Calculated properties

formula; space group; system; functional; result
tetragonal Nb4W5; I4/mmm; -; PET-OMat-S (machine-learned potential); energy of formation -0.03 eV/atom
orthorhombic Sr2Zn3; Cmce; (110) surface plane, d_slab = 9.9 Å; PET-MAD-S 1.6 (machine-learned potential); surface energy 0.59 J/m2